First-principles data

- Rh2IrSn3 [Amm2, No. 38]: r2SCAN formation enthalpy -0.41 eV/atom